Q: What does PBEsol ΔSCF on r2SCAN+rVV10 geometries give for a surface Ni atom (bonded to 4 Si, and to O of the adsorbate; 0.1 Å above the adsorbate-free surface's top heavy atom) beside intact adsorbed acetic acid on pristine NiSi(010) in the Pnma setting with b as the smallest lattice parameter (adsorption density 0.89 nm⁻²) (remark: its lab check passed, but had no case like this; the thin slab distorts; the surface is metastable, as it has a lower form; at best metastable, as a reacted form is lower)?
A: The Ni 2p3/2 relative binding energy (substrate line set to zero) is -0.93 eV.

Q: What does LAK ΔSCF on r2SCAN geometries give for an In atom (with a share of the trapped electrons; neighbours O at 2.15, 2.17, 2.17, 2.21 and 2.38 Å; nearest metal Ga at 2.53 Å; 4.04 Å from the defect) at interstitial H (charge -1; as a hydroxyl; nearest metals Ga at 2.4 Å, Ga at 2.4 Å, Zn at 2.5 Å, In at 3.1 Å and In at 3.2 Å) in a-InGaZnO4 cooled at a rate of 3 × 10¹² K/s (remark: not checked against measurements; a learned potential made the glass; metals trap two of the electrons, and in HSE06 such forms are almost never as stable as charge +1; includes a lasting rearrangement of the glass; without the cell's charged background, about 0.2 eV higher per unit of positive charge)?
A: The In 3d core-level binding energy shift relative to the In average in the defect-free film is -0.61 eV.

Q: What does r2SCAN+rVV10 give for the reaction GaCl3(g) → GaCl2* + Cl* (dissociative adsorption) at the two atoms of the upper terrace's last dimer (bare Si and bare Si) on otherwise H-covered Si(001)-2×1 with rebonded SB steps (4.73 nm² cell)?
A: The ZPE contribution to the adsorption energy of the precursor state before reaction is 0.02 eV and the difference in zero-point energy between the product and the separated reactants (product minus reactants) is 0.03 eV.

Task: estimate the LAK ΔSCF on r2SCAN geometries result for an O atom (neighbours Ga at 1.85 Å (which has 4 O), Zn at 1.95 Å (4 O), Zn at 2.05 Å (5 O), Zn at 2.07 Å (4 O); 2.57 Å from the defect) at interstitial H (charge -1; as H on metal; nearest metals Zn at 1.7 Å, Zn at 1.8 Å, In at 2.1 Å, In at 3.1 Å and In at 3.3 Å) in a-InGaZnO (In:Ga:Zn = 2:1:1) (remark: not checked against measurements; a learned potential made the glass; usually not the lowest form at this charge; without the cell's charged background, about 0.2 eV higher per unit of positive charge).
Answer: O 1s core-level binding energy shift relative to the O average in the defect-free film 0.24 eV

Q: What does HSE06 give for the complex formed by an O vacancy and Sn at the Si position in low quartz (silicon dioxide) (charge -1, spin 1/2, about C1 symmetry, nucleus: O with 1 Si at 1.57 Å and 1 Sn at 2.04 Å, 2.04 Å from the atom with the most spin)?
A: The net p-electron spin within the atom's projector augmented-wave sphere is 0.069 electrons.

Task: estimate the r2SCAN with HSE06 band edges result for P on Al's site in YAl3N4 (space group Cm) (an ordered alloy, on the 2a site with 4 N neighbours at a mean 1.96 Å) (remark: a charge may not be stable).
Answer: zero-phonon line for hole capture in charge state -3 3.46 eV, Franck–Condon relaxation energy on hole trapping by the -3 charge state 1.30 eV, ⟨ħω⟩ (h⁺ capture, initial q = -3) 39 meV, lower limit on the Huang–Rhys factor for hole capture by a center of charge -3 33.3, classical hole capture barrier from the configuration coordinate diagram (initial charge -3) 0.90 eV and spectral width of the emission at T = 300 K (h⁺ capture, initial q = -3) 0.66 eV

Q: What does RPBE//rev-vdW-DF2 give for C2H2(ads) → 2 CH(ads) on Ir(111) with 3.9 preadsorbed C atoms per nm² (simulation cell of 1.03 nm² in the surface plane) (remark: the search may have missed a lower arrangement of the layer; the barrier may be far too high, as the top wasn't joined to the reactant; no saddle, as the path falls straight to the products)?
A: The barrier along the proposed path, relative to the adsorbed reactant is 0.84 eV and the proposed-path peak energy vs. separately adsorbed products is 1.07 eV.

Q: What does optB88-vdW on rev-vdW-DF2 geometries give for an ordered monolayer of the phosphonic acid C12H27O3P (R-PO(OH)2 → RPO3* + H2, R = dodecyl) on Ru(0001) (clean surface) (coverage 3.17 molecules nm⁻², 1 per surface cell) (remark: not checked against measurements; noisy by about 0.05 eV)?
A: The surface work function prior to functionalisation is 5.32 eV.

Q: What does PBEsol at r2SCAN's lattice give for the complex formed by Lu at the Hf position and C at the O position in monoclinic hafnium dioxide (defect charge +2, O site with CN = 3, C1 point symmetry)?
A: The length of the shortest C–O bond at the defect center is 1.370 Å.

Q: What does r2SCAN+rVV10 give for a shorted capacitor of tetragonal (P4mm) BaTiO3 (001) between Ir-ended IrAl(001) electrodes (16 cation planes thick, ending in TiO2 below and BaO above, CsCl-type IrAl strained to fit the film, abrupt single-domain model, polarized away from the top interface) (remark: not checked against measurements; the electrode is strained by up to 6.2%)?
A: The out-of-plane lattice strain in the center of the film relative to bulk under the same in-plane strain is -0.1 %.

Q: What does LDA give for wurtzite GaN with Li on 2.08% of the cation sites and Si on 4.17% of the cation sites (stress-free, one quasi-random Ga45Si2LiN48 cell) (remark: not checked against measurements)?
A: The low-frequency dielectric constant for E ⊥ c, clamped cell is 9.78 and the clamped static relative permittivity along the c axis is 10.81.

Task: estimate the r2SCAN + T-matrix result for Y on Si's site in 4H-SiC (space group P63mc) (4H polytype, quasi-cubic (k) Si site, charge -1) (remark: not checked against measurements; the defect's scattering is probably a little low; a weak resonance can come from the cell's size).
Answer: ν_res for phonon scattering 3.9 THz

Q: What does rev-vdW-DF2//r2SCAN+rVV10 give for the etch step (*N)3SiF + HF(g) + NH3(g) → (*N)2SiF2 + *NH + NH3(g) (HF breaking the Si-N back bond, with NH3 as the proton's relay) on a-Si3N4 with 4.3 NH2/nm² and 4.3 NH/nm² (at the silicon atom that originally has one 1.61 Å Si-F bond and 1.74, 1.74 and 1.75 Å Si-N bonds, losing the 1.74 Å bond, 1.16 nm² per cell) (remark: r2SCAN+rVV10 missed its lab check on barriers; a higher saddle may lie on the way; its edge-sharing tetrahedra may be unusually reactive; one patch of a glass that a learned potential made; one site of one small amorphous model; the surface is metastable, as it has a lower form)?
A: The E_a (from the adsorbed state) is 2.23 eV, the relative TS energy (separated reactants = 0) is 0.83 eV and the reverse activation barrier with respect to the adsorbed final state is 2.08 eV.

Task: estimate the r2SCAN result for an H atom (of a hydroxyl; nearest O at 0.972 and 2.46 Å; its O has In at 2.24 Å (which has 5 O), In at 2.31 Å (6 O), In at 2.44 Å (5 O)) at interstitial H (charge -1; as a hydroxyl; nearest metals In at 2.6 Å, In at 2.7 Å, In at 2.7 Å, In at 3.2 Å and In at 3.2 Å) in amorphous In2O3 (remark: such values missed their lab check, which had only other elements; a learned potential made the glass; it may ionize in a larger cell; metals trap two of the electrons, and in HSE06 such forms are almost never as stable as charge +1; includes a lasting rearrangement of the glass).
Answer: ²H quadrupolar coupling constant (C_Q) 0.284 MHz and EFG tensor asymmetry 0.03

Task: estimate the r2SCAN+rVV10 with PBEsol's Born charges and ε∞ result for Ruddlesden-Popper Sr2TiO4 with 1 Pb for Sr in 4 formula units (stress-free, space group Cm, the ideal Ruddlesden-Popper cell's axes a ≤ b, single domain at 0 K and fixed strain) (remark: this method missed its lab check; the cell is polar, so this may be a frozen ferroelectric's response).
Answer: directionally averaged static relative permittivity ε_r 58.1, ε_s along a 84.0, static ε_r along b 67.7 and static dielectric tensor component ε_cc 22.6

Task: estimate the rev-vdW-DF2//r2SCAN+rVV10 result for the reaction Hf(NEtMe)4 → C12H31HfN4* + H* (by C-H scission; Hf(NEtMe)4 = tetrakis(ethylmethylamido)hafnium) at a full inhibitor layer of butanal (bound by butanal → C4H7O* + ½ H2; 4.0 per nm²), less one molecule per cell, on bare (110) face of tungsten (lateral cell area: 1.48 nm²) (remark: not checked against measurements; a product has no bond to the surface, and might desorb).
Answer: reaction energy from the separated reactants to the adsorbed products -0.63 eV

Task: estimate the ωB97M-V//PBE0-D3(BJ) result for the gas-phase reaction Mo(NtBu)2(NMe2)2 + SiH4 → Mo(NtBu)2H(NMe2) + SiH3(NMe2) (remark: not checked against measurements).
Answer: reaction enthalpy at 298 K 5.1 kJ mol⁻¹, reaction Gibbs free energy at 298 K and 1 bar -6 kJ mol⁻¹, reaction Gibbs free energy at 500 K and 1 bar -15 kJ mol⁻¹ and reaction Gibbs free energy at 700 K and 1 bar -25 kJ mol⁻¹

Task: estimate the HSE06 on r2SCAN+rVV10 geometries result for perovskite SrTiO3 ((110) film clamped to the lattice of SrIrO3, space group Cc) (remark: not checked against measurements; its symmetry isn't settled).
Answer: theoretical bandgap 3.46 eV

Task: estimate the LDA on r2SCAN+rVV10 geometries result for a shorted capacitor of polar (Pca21) Hf0.5Zr0.5O2 (001) between Ag(111) electrodes (8 cation planes thick, ordered alloy, fcc Ag strained to fit the film, abrupt single-domain model, polarization counted from cubic fluorite) (remark: the same calculation in HSE06 missed its lab check).
Answer: E_C − E_F at the interface that the polarisation points away from 1.62 eV, electron Schottky barrier height with polarization pointing toward the interface 1.76 eV, hole injection barrier at the electrode from which the polarization points away 2.37 eV and hole injection barrier at the electrode to which the polarization points 2.24 eV

Task: estimate the r2SCAN on HSE06 geometries result for the complex formed by a native O interstitial and Si at the Ga position in beta-gallia (charge 0, spin 1/2, on the Ga site with 4 O at a mean 1.84 Å, about C1 symmetry, nucleus: Si with 5 O at 1.69 to 1.76 Å, part of the defect, 1.7 Å from the atom with the most spin) (remark: this charge is never the stable one).
Answer: integrated spin magnetization in the atom's Voronoi volume -0.012 electrons

Q: What does harmonic transition-state theory on RPBE//rev-vdW-DF2 give for the reaction MoCl5* + AlH3* → AlH3Cl* + MoCl4* on Mo(110) (remark: only an estimate, as no saddle converged)?
A: The log10 of the forward rate constant in site⁻¹ s⁻¹ at 200 °C and unit coverages is 6.6, the log10 of the forward rate constant in site⁻¹ s⁻¹ at 300 °C and unit coverages is 7.7 and the log10 of the forward rate constant in site⁻¹ s⁻¹ at 400 °C and unit coverages is 8.4.

Task: estimate the r2SCAN result for cation-codoped polar orthorhombic HfO2 containing Ba (6.25% of cation sites) and Mo (6.25% of cation sites) (at zero stress, single quasirandom Hf28Ba2Mo2O64 supercell without domain walls, tensor axes: 1 long axis, 3 along P (P = 0 in fluorite)) (remark: not checked against measurements).
Answer: substrate-clamped piezoelectric response d33,f along c -8.10 pm/V

Task: estimate the HSE06 on r2SCAN geometries result for a Ga atom (bonded to 4 O; 3.71 Å from the defect) at an O vacancy holding one H (charge -1; as H on metal; the missing O was bonded to 1 In, 1 Ga and 2 Zn; nearest metals Zn at 2.1 Å, In at 2.3 Å, Zn at 2.3 Å, Ga at 2.5 Å and Ga at 3.4 Å) in a-InGaZnO (In:Ga:Zn = 1:1:2) (remark: such values missed their lab check; a learned potential made the glass; metals trap two of the electrons, and in HSE06 such forms are almost never as stable as charge +1; includes a lasting rearrangement of the glass).
Answer: C_Q(⁷¹Ga) 8.6 MHz

Q: What does r2SCAN give for Cd at the Al position in wurtzite aluminum nitride (space group P6_3mc, No. 186) (defect charge of -1) (remark: such values missed their lab check, which had only other elements)?
A: The initial-state Al 2p core-level binding energy shift relative to the pristine crystal, averaged over 8 atoms at 3.1 Å from the defect center (lower value of 2 inequivalent site types at that distance) is -0.64 eV and the initial-state ΔE_B(Al 2p) w.r.t. perfect crystal (avg. of 4 atoms at r = 3.1 Å from defect center, higher-valued of 2 site types at this r) is -0.56 eV.

Task: estimate the r2SCAN with spin–orbit coupling + Boltzmann transport with a constant relaxation time result for tetragonal Ta2OsB2 (space group P4/mnc, No. 128) (r2SCAN lattice parameters and atomic positions) (remark: the same calculation in r2SCAN missed its lab check on Hall coefficients for a constant mean free path; the mean Hall coefficient's sign depends on the scattering that is assumed).
Answer: ordinary Hall coefficient R_0 at 295 K in a weak field parallel to a (negative for electron-like carriers) 3.17 ×10⁻¹⁰ m³/C, normal Hall coefficient at 295 K in a weak magnetic field parallel to c (negative for n-type conduction) -14.6 ×10⁻¹⁰ m³/C and ordinary R_H at 295 K (low-field limit, directional average, negative if electron-like) -2.74 ×10⁻¹⁰ m³/C

Task: estimate the ωB97X-D3(BJ) result for gaseous C2H5I (name: iodoethane).
Answer: shortest C–H bond distance 1.088 Å, max. C-H bond distance 1.095 Å, R_C–C 1.516 Å and internuclear distance of the C–I bond 2.135 Å

Q: What does r2SCAN give for the Mo-H pair (Mo on Cu's site and interstitial H) in Cu (space group Fm-3m) (108-site supercell, 4.04 Å apart, sharing 1 host neighbour, H beside 6 Cu)?
A: The relaxation volume change ΔV_rel on pairing is 0.3 Å³, the largest displacement among the host lattice atoms is 0.06 Å, the Bader charge on Mo is 0.55 e, the nearest Mo–Cu separation is 2.56 Å, the off-center displacement of Mo is 0.02 Å and the Bader charge on H is -0.29 e.

Q: What does LDA give for untwisted double-layer WSe2 with staggered AbA BcB stacking order (8 GPa out-of-plane compression, bottom-to-top site notation, anions capitalized) (remark: not checked against measurements)?
A: The valence band edge E_v relative to the vacuum above the top surface is -4.797 eV and the energy of the conduction band bottom with the top-side vacuum level set to zero is -3.984 eV.

Q: What does BEEF-vdW on rescaled rev-vdW-DF2 geometries give for one phosphorus atom incorporated on the silicon sublattice in the outermost plane of the silicon-terminated (111) face of CoSi2 (remark: the same calculation in rev-vdW-DF2 missed its lab check on pure metals; the thin clean slab is slightly more stable with its upper planes slid)?
A: The ΔE_sub (P from PH3(g) − 3/2 H2(g), Si to Si(s)) is -0.85 eV and the segregation energy ΔE_seg referenced to a like site 6.1 Å beneath the surface (negative values favour this site) is -0.79 eV.

Task: estimate the HSE06 result for an N vacancy near the interface of Si3N4 on the polar faces of Al0.25Ga0.75N (2.3 Å into the amorphous Si3N4 from interface 2, the N face, (000-1), of Al0.25Ga0.75N against Si3N4, at a site bonded to 3 Si) (remark: one site in one model; the defect moves or rebonds away from this site).
Answer: total spin magnetic moment (q = -2) 1 Bohr magnetons, closest Si–Si distance across the vacancy at charge -2 2.70 Å and maximum Hirshfeld spin moment on a single atom (Si), charge state -2 0.41 Bohr magnetons

Q: What does HSE06 give for Co at the Al position in α-aluminum trifluoride (space group R-3c, No. 167) (remark: a further charge may be stable; this method missed its lab check)?
A: The maximum stable charge state, q_max is 1 e and the lower limit of the stable charge states is -1 e.

Task: estimate the B2GP-PLYP-D3(BJ)//ωB97X-D3(BJ) result for the gas-phase dissociative electron attachment e⁻ + GeCl3(SMe) → GeCl3⁻ + SMe (remark: not checked against measurements).
Answer: thermochemical threshold at 0 K -0.73 eV